Calculated properties

tetragonal (P42/nmc) ZrO2 with Ca on 6.25% of the cation sites and compensating vacancies on 3.12% of the O sites, clamped to the polar phase's (111) plane at +2% biaxial strain, in its own lowest orientation, one quasi-random Zr30Ca2O62 cell
functional: DFT (PBEsol)
remark: the same calculation in r2SCAN+rVV10 missed its lab check; the tetragonal cell is distorted, and is tetragonal only on average
energy difference ΔE w.r.t. the monoclinic (m) film: -37.9 meV per formula unit

Ga-doped, O-deficient tetragonal Hf0.5Zr0.5O2 (P42/nmc) with Ga on 12.5% of cation sites and compensating vacancies on 3.12% of O sites, clamped to the polar phase's (111) plane at -2% biaxial strain, in its own lowest orientation, one quasi-random Hf14Zr14Ga4O62 cell
functional: DFT-LDA
remark: the same calculation in r2SCAN+rVV10 missed its lab check; the monoclinic phase is strongly distorted; the tetragonal cell is distorted, and is tetragonal only on average
energy difference ΔE w.r.t. the monoclinic (m) film: -52.4 meV per formula unit

polar Pca2₁ phase of ZrO2 with 12.5 cat.% Al and compensating vacancies on 3.12% of O sites, clamped to the polar phase's (001) plane at 0% biaxial strain, in its own lowest orientation, one quasi-random Zr28Al4O62 cell
functional: r2SCAN meta-GGA
remark: not checked against measurements; the best-oriented polar phase is strongly distorted
energy difference ΔE w.r.t. the monoclinic (m) film: 24.5 meV per formula unit